## CsScHf$_{3}$Zr$_{8}$N$_{16}$ (P$\bar{3}$m1, #164)
r²SCAN results
E$_{form}$: -1.62 eV per atom

## NaY$_{13}$Mg$_{4}$Zr$_{2}$Os$_{2}$Rh$_{18}$ (P4/mmm, #123)
r²SCAN results
E$_{form}$: -0.67 eV per atom

## Ca3ZnZr2Ti2O12 (P42/n)
r²SCAN results
E$_{form}$: -3.29 eV per atom

## KBeAs (P6$_{3}$/mmc, #194)
r²SCAN results
E$_{form}$: -0.54 eV per atom

## Ti$_{4}$Ga$_{2}$N (P4/mmm, #123)
r²SCAN results
E$_{form}$: -0.87 eV per atom

## niobium nitride (P$\bar{6}$2m, #189)
r²SCAN results
E$_{form}$: -1.34 eV per atom
expt.: NbN (hexagonal): formation enthalpy = -55.9 kcal/mol (298 K)

## Ta$_{4}$Ni$_{3}$B$_{2}$ (P$\bar{6}$2m, #189)
r²SCAN results
E$_{form}$: -0.14 eV per atom

## YNiAl (P$\bar{6}$2m, #189)
r²SCAN results
E$_{form}$: -0.59 eV per atom